CsHS<sub>2</sub>O<sub>6</sub>F<sub>2</sub> (C2/c, no. 15), p-type carriers by r2SCAN + spin-orbit coupling (remark: The holes are so heavy that they may hop rather than move in bands, which the calculation assumes) -> S at carrier concentration 1e+18 cm⁻³ and T = 300 K 751 μV/K, S at carrier concentration 1e+19 cm⁻³ and T = 300 K 553 μV/K, S at carrier concentration 1e+20 cm⁻³ and T = 300 K 354 μV/K, S at carrier concentration 1e+21 cm⁻³ and T = 300 K 152 μV/K
ZrIn<sub>3</sub>Y<sub>3</sub>Se<sub>8</sub> (R-3m, no. 166), p-type carriers by HSE06 + spin-orbit coupling -> S at carrier concentration 1e+18 cm⁻³ and T = 300 K 317 μV/K, S at carrier concentration 1e+19 cm⁻³ and T = 300 K 139 μV/K, S at carrier concentration 1e+20 cm⁻³ and T = 300 K 38 μV/K
SnCdCu<sub>2</sub>Se<sub>2</sub>S<sub>2</sub> (C2, no. 5), p-type carriers by HSE06 + spin-orbit coupling -> S at carrier concentration 1e+18 cm⁻³ and T = 300 K 518 μV/K, S at carrier concentration 1e+19 cm⁻³ and T = 300 K 326 μV/K, S at carrier concentration 1e+20 cm⁻³ and T = 300 K 164 μV/K, S at carrier concentration 1e+21 cm⁻³ and T = 300 K 58 μV/K
Zn<sub>4</sub>B<sub>6</sub>O<sub>12</sub>S (I-43m, no. 217), p-type carriers by r2SCAN + spin-orbit coupling (remark: The holes are so heavy that they may hop rather than move in bands, which the calculation assumes) -> S at carrier concentration 1e+18 cm⁻³ and T = 300 K 837 μV/K, S at carrier concentration 1e+19 cm⁻³ and T = 300 K 639 μV/K, S at carrier concentration 1e+20 cm⁻³ and T = 300 K 441 μV/K, S at carrier concentration 1e+21 cm⁻³ and T = 300 K 243 μV/K
Rb2CrO4 (Pnma), holes by r2SCAN + spin-orbit coupling (remark: The holes are so heavy that they may hop rather than move in bands, which the calculation assumes) -> S at carrier concentration 1e+18 cm⁻³ and T = 300 K 776 μV/K, S at carrier concentration 1e+19 cm⁻³ and T = 300 K 578 μV/K, S at carrier concentration 1e+20 cm⁻³ and T = 300 K 382 μV/K, S at carrier concentration 1e+21 cm⁻³ and T = 300 K 195 μV/K
Ba<sub>5</sub>Sb<sub>2</sub>O<sub>2</sub> (P4/mmm, no. 123), p-type carriers by r2SCAN + spin-orbit coupling (remark: The undoped crystal's own electrons and holes change the coefficient by 10 μV/K or more up to 10¹⁸ per cm³ at 600 K and up to 10¹⁹ at 900 K, and the second set's often at heavier doping and lower temperature too. Those values hang on the gap, and on giving electrons and holes the same relaxation time. r2SCAN usually makes a gap too narrow. HSE06 gives these bands a gap of 0.68 eV) -> S at carrier concentration 1e+18 cm⁻³ and T = 300 K 330 μV/K, S at carrier concentration 1e+19 cm⁻³ and T = 300 K 156 μV/K, S at carrier concentration 1e+20 cm⁻³ and T = 300 K 69 μV/K, S at carrier concentration 1e+21 cm⁻³ and T = 300 K 20 μV/K
Sb<sub>2</sub>TeS<sub>5</sub> (Cmcm, no. 63), n-type conduction by HSE06 + spin-orbit coupling -> S at carrier concentration 1e+18 cm⁻³ and T = 300 K -456 μV/K, S at carrier concentration 1e+19 cm⁻³ and T = 300 K -261 μV/K, S at carrier concentration 1e+20 cm⁻³ and T = 300 K -85 μV/K, S at carrier concentration 1e+21 cm⁻³ and T = 300 K -6 μV/K
RhZrSb (F-43m, no. 216), n-type conduction by r2SCAN + spin-orbit coupling (remark: The undoped crystal's own electrons and holes change the coefficient by 10 μV/K or more up to 10¹⁸ per cm³ at 900 K, and the second set's often at heavier doping and lower temperature too. Those values hang on the gap, and on giving electrons and holes the same relaxation time. HSE06 gives these bands a gap of 1.49 eV) -> S at carrier concentration 1e+18 cm⁻³ and T = 300 K -656 μV/K, S at carrier concentration 1e+19 cm⁻³ and T = 300 K -458 μV/K, S at carrier concentration 1e+20 cm⁻³ and T = 300 K -263 μV/K, S at carrier concentration 1e+21 cm⁻³ and T = 300 K -98 μV/K
KCdCO<sub>3</sub>F (P-6c2, no. 188), p-type carriers by r2SCAN + spin-orbit coupling (remark: The holes are so heavy that they may hop rather than move in bands, which the calculation assumes) -> S at carrier concentration 1e+18 cm⁻³ and T = 300 K 834 μV/K, S at carrier concentration 1e+19 cm⁻³ and T = 300 K 636 μV/K, S at carrier concentration 1e+20 cm⁻³ and T = 300 K 437 μV/K, S at carrier concentration 1e+21 cm⁻³ and T = 300 K 236 μV/K
matlockite-type TbOCl, n-type conduction by HSE -> S at carrier concentration 1e+18 cm⁻³ and T = 300 K -406 μV/K, S at carrier concentration 1e+19 cm⁻³ and T = 300 K -214 μV/K, S at carrier concentration 1e+20 cm⁻³ and T = 300 K -70 μV/K, S at carrier concentration 1e+21 cm⁻³ and T = 300 K -60 μV/K
HgCsBr<sub>3</sub> (P3<sub>1</sub>21, no. 152), p-type carriers by HSE06 + spin-orbit coupling -> S at carrier concentration 1e+18 cm⁻³ and T = 300 K 580 μV/K, S at carrier concentration 1e+19 cm⁻³ and T = 300 K 383 μV/K, S at carrier concentration 1e+20 cm⁻³ and T = 300 K 192 μV/K, S at carrier concentration 1e+21 cm⁻³ and T = 300 K 31 μV/K
Ca<sub>3</sub>P<sub>2</sub> (C2/m, no. 12), n-type conduction by HSE06 + spin-orbit coupling -> S at carrier concentration 1e+18 cm⁻³ and T = 300 K -640 μV/K, S at carrier concentration 1e+19 cm⁻³ and T = 300 K -442 μV/K, S at carrier concentration 1e+20 cm⁻³ and T = 300 K -253 μV/K, S at carrier concentration 1e+21 cm⁻³ and T = 300 K -94 μV/K
Li<sub>2</sub>P<sub>2</sub>S<sub>6</sub> (C2/m, no. 12), p-type carriers by r2SCAN + spin-orbit coupling -> S at carrier concentration 1e+18 cm⁻³ and T = 300 K 558 μV/K, S at carrier concentration 1e+19 cm⁻³ and T = 300 K 363 μV/K, S at carrier concentration 1e+20 cm⁻³ and T = 300 K 194 μV/K, S at carrier concentration 1e+21 cm⁻³ and T = 300 K 88 μV/K
NbSnScO<sub>6</sub> (P4<sub>2</sub>nm, no. 102), n-type conduction by r2SCAN + spin-orbit coupling -> S at carrier concentration 1e+18 cm⁻³ and T = 300 K -530 μV/K, S at carrier concentration 1e+19 cm⁻³ and T = 300 K -333 μV/K, S at carrier concentration 1e+20 cm⁻³ and T = 300 K -154 μV/K, S at carrier concentration 1e+21 cm⁻³ and T = 300 K -46 μV/K
SrCaMgF6 (P-31c), holes by HSE06 + spin-orbit coupling (remark: The holes are so heavy that they may hop rather than move in bands, which the calculation assumes) -> S at carrier concentration 1e+18 cm⁻³ and T = 300 K 858 μV/K, S at carrier concentration 1e+19 cm⁻³ and T = 300 K 660 μV/K, S at carrier concentration 1e+20 cm⁻³ and T = 300 K 461 μV/K, S at carrier concentration 1e+21 cm⁻³ and T = 300 K 264 μV/K
Cu<sub>2</sub>Sr<sub>2</sub>O<sub>5</sub> (Pbam, no. 55), p-type carriers by r2SCAN + spin-orbit coupling (remark: The undoped crystal's own electrons and holes change the coefficient by 10 μV/K or more up to 10²¹ per cm³ at 300 K, up to 10²¹ at 600 K and up to 10²¹ at 900 K, and the second set's often at heavier doping and lower temperature too. Those values, of which some even have their sign reversed, hang on the overlap, and on giving electrons and holes the same relaxation time. r2SCAN can close a real gap. HSE06 gives these bands a gap of 0.29 eV) -> S at carrier concentration 1e+18 cm⁻³ and T = 300 K -17 μV/K, S at carrier concentration 1e+19 cm⁻³ and T = 300 K -17 μV/K, S at carrier concentration 1e+20 cm⁻³ and T = 300 K -16 μV/K, S at carrier concentration 1e+21 cm⁻³ and T = 300 K 3 μV/K
Bi<sub>4</sub>Ba<sub>8</sub>OF<sub>2</sub> (I4/mmm, no. 139), n-type conduction by r2SCAN + spin-orbit coupling (remark: The undoped crystal's own electrons and holes change the coefficient by 10 μV/K or more up to 10¹⁹ per cm³ at 300 K, up to 10²⁰ at 600 K and up to 10²⁰ at 900 K, and the second set's often at heavier doping and lower temperature too. Those values, of which some even have their sign reversed, hang on the gap, and on giving electrons and holes the same relaxation time. r2SCAN usually makes a gap too narrow. HSE06 gives these bands a gap of 0.38 eV) -> S at carrier concentration 1e+18 cm⁻³ and T = 300 K 54 μV/K, S at carrier concentration 1e+19 cm⁻³ and T = 300 K -74 μV/K, S at carrier concentration 1e+20 cm⁻³ and T = 300 K -60 μV/K
B1 YP, n-type conduction by HSE06 + spin-orbit coupling -> S at carrier concentration 1e+18 cm⁻³ and T = 300 K -9 μV/K, S at carrier concentration 1e+19 cm⁻³ and T = 300 K -10 μV/K, S at carrier concentration 1e+20 cm⁻³ and T = 300 K -14 μV/K, S at carrier concentration 1e+21 cm⁻³ and T = 300 K -17 μV/K
AlAgCaF<sub>6</sub> (P-31c, no. 163), p-type carriers by HSE06 + spin-orbit coupling (remark: The holes are so heavy that they may hop rather than move in bands, which the calculation assumes) -> S at carrier concentration 1e+18 cm⁻³ and T = 300 K 807 μV/K, S at carrier concentration 1e+19 cm⁻³ and T = 300 K 608 μV/K, S at carrier concentration 1e+20 cm⁻³ and T = 300 K 410 μV/K, S at carrier concentration 1e+21 cm⁻³ and T = 300 K 211 μV/K
SrB2O4 (Pbcn), electrons by HSE06 + spin-orbit coupling -> S at carrier concentration 1e+18 cm⁻³ and T = 300 K -412 μV/K, S at carrier concentration 1e+19 cm⁻³ and T = 300 K -220 μV/K, S at carrier concentration 1e+20 cm⁻³ and T = 300 K -75 μV/K
Pt<sub>3</sub>NdB (P4mm, no. 99), p-type carriers by r2SCAN + spin-orbit coupling (remark: The undoped crystal's own electrons and holes change the coefficient by 10 μV/K or more up to 10²¹ per cm³ at 300 K, up to 10²¹ at 600 K and up to 10²¹ at 900 K, and the second set's often at heavier doping and lower temperature too. Those values, of which some even have their sign reversed, hang on the overlap, and on giving electrons and holes the same relaxation time. r2SCAN can close a real gap. In the DFT code and without spin-orbit coupling, HSE06 gives these bands no gap) -> S at carrier concentration 1e+18 cm⁻³ and T = 300 K -2 μV/K, S at carrier concentration 1e+19 cm⁻³ and T = 300 K -2 μV/K, S at carrier concentration 1e+20 cm⁻³ and T = 300 K -2 μV/K, S at carrier concentration 1e+21 cm⁻³ and T = 300 K 0 μV/K
hexagonal Na<sub>3</sub>P, p-type carriers by r2SCAN + spin-orbit coupling (remark: The undoped crystal's own electrons and holes change the coefficient by 10 μV/K or more up to 10¹⁸ per cm³ at 900 K, and the second set's often at heavier doping and lower temperature too. Those values hang on the gap, and on giving electrons and holes the same relaxation time. r2SCAN usually makes a gap too narrow. HSE06 gives these bands a gap of 1.08 eV) -> S at carrier concentration 1e+18 cm⁻³ and T = 300 K 692 μV/K, S at carrier concentration 1e+19 cm⁻³ and T = 300 K 494 μV/K, S at carrier concentration 1e+20 cm⁻³ and T = 300 K 299 μV/K, S at carrier concentration 1e+21 cm⁻³ and T = 300 K 123 μV/K
ScAl3C3 (P63/mmc), electrons by r2SCAN + spin-orbit coupling (remark: The undoped crystal's own electrons and holes change the coefficient by 10 μV/K or more up to 10¹⁹ per cm³ at 600 K and up to 10²⁰ at 900 K, and the second set's often at heavier doping and lower temperature too. Those values hang on the gap, and on giving electrons and holes the same relaxation time. r2SCAN usually makes a gap too narrow. HSE06 gives these bands a gap of 0.74 eV) -> S at carrier concentration 1e+18 cm⁻³ and T = 300 K -500 μV/K, S at carrier concentration 1e+19 cm⁻³ and T = 300 K -311 μV/K, S at carrier concentration 1e+20 cm⁻³ and T = 300 K -134 μV/K, S at carrier concentration 1e+21 cm⁻³ and T = 300 K -40 μV/K
4H-AlN (P6<sub>3</sub>mc, no. 186), p-type carriers by HSE06 + spin-orbit coupling -> S at carrier concentration 1e+18 cm⁻³ and T = 300 K 579 μV/K, S at carrier concentration 1e+19 cm⁻³ and T = 300 K 383 μV/K, S at carrier concentration 1e+20 cm⁻³ and T = 300 K 203 μV/K, S at carrier concentration 1e+21 cm⁻³ and T = 300 K 107 μV/K
AuO (C2/c), holes by r2SCAN + spin-orbit coupling (remark: The undoped crystal's own electrons and holes change the coefficient by 10 μV/K or more up to 10²⁰ per cm³ at 300 K, up to 10²¹ at 600 K and up to 10²¹ at 900 K, and the second set's often at heavier doping and lower temperature too. Those values, of which some even have their sign reversed, hang on the overlap, and on giving electrons and holes the same relaxation time. r2SCAN can close a real gap. HSE06 gives these bands a gap of 0.08 eV) -> S at carrier concentration 1e+18 cm⁻³ and T = 300 K -4 μV/K, S at carrier concentration 1e+19 cm⁻³ and T = 300 K -3 μV/K, S at carrier concentration 1e+20 cm⁻³ and T = 300 K 0 μV/K, S at carrier concentration 1e+21 cm⁻³ and T = 300 K 32 μV/K
monoclinic SiAs (C2/m), electrons by HSE06 + spin-orbit coupling -> S at carrier concentration 1e+18 cm⁻³ and T = 300 K -492 μV/K, S at carrier concentration 1e+19 cm⁻³ and T = 300 K -299 μV/K, S at carrier concentration 1e+20 cm⁻³ and T = 300 K -144 μV/K, S at carrier concentration 1e+21 cm⁻³ and T = 300 K -62 μV/K
HfGa<sub>2</sub>Ba<sub>3</sub>O<sub>8</sub> (P-3m1, no. 164), n-type conduction by HSE06 + spin-orbit coupling -> S at carrier concentration 1e+18 cm⁻³ and T = 300 K -378 μV/K, S at carrier concentration 1e+19 cm⁻³ and T = 300 K -190 μV/K, S at carrier concentration 1e+20 cm⁻³ and T = 300 K -58 μV/K
Zn<sub>7</sub>MgO<sub>8</sub> (P3m1, no. 156), p-type carriers by HSE06 + spin-orbit coupling -> S at carrier concentration 1e+18 cm⁻³ and T = 300 K 643 μV/K, S at carrier concentration 1e+19 cm⁻³ and T = 300 K 446 μV/K, S at carrier concentration 1e+20 cm⁻³ and T = 300 K 254 μV/K, S at carrier concentration 1e+21 cm⁻³ and T = 300 K 104 μV/K
SrP<sub>3</sub> (C2/m, no. 12), n-type conduction by r2SCAN + spin-orbit coupling (remark: The undoped crystal's own electrons and holes change the coefficient by 10 μV/K or more up to 10¹⁸ per cm³ at 600 K and up to 10¹⁹ at 900 K, and the second set's often at heavier doping and lower temperature too. Those values hang on the gap, and on giving electrons and holes the same relaxation time. r2SCAN usually makes a gap too narrow. HSE06 gives these bands a gap of 0.96 eV) -> S at carrier concentration 1e+18 cm⁻³ and T = 300 K -432 μV/K, S at carrier concentration 1e+19 cm⁻³ and T = 300 K -243 μV/K, S at carrier concentration 1e+20 cm⁻³ and T = 300 K -107 μV/K, S at carrier concentration 1e+21 cm⁻³ and T = 300 K -25 μV/K
WY<sub>3</sub>B<sub>7</sub> (Cmcm, no. 63), p-type carriers by HSE06 + spin-orbit coupling -> S at carrier concentration 1e+18 cm⁻³ and T = 300 K -28 μV/K, S at carrier concentration 1e+19 cm⁻³ and T = 300 K -27 μV/K, S at carrier concentration 1e+20 cm⁻³ and T = 300 K -17 μV/K, S at carrier concentration 1e+21 cm⁻³ and T = 300 K 44 μV/K
SnAu<sub>2</sub>Cs<sub>2</sub>S<sub>4</sub> (Fddd, no. 70), n-type conduction by HSE06 + spin-orbit coupling -> S at carrier concentration 1e+18 cm⁻³ and T = 300 K -374 μV/K, S at carrier concentration 1e+19 cm⁻³ and T = 300 K -187 μV/K, S at carrier concentration 1e+20 cm⁻³ and T = 300 K -58 μV/K, S at carrier concentration 1e+21 cm⁻³ and T = 300 K -37 μV/K
alpha-SrCN2 (Pnma), holes by r2SCAN + spin-orbit coupling -> S at carrier concentration 1e+18 cm⁻³ and T = 300 K 618 μV/K, S at carrier concentration 1e+19 cm⁻³ and T = 300 K 420 μV/K, S at carrier concentration 1e+20 cm⁻³ and T = 300 K 225 μV/K, S at carrier concentration 1e+21 cm⁻³ and T = 300 K 99 μV/K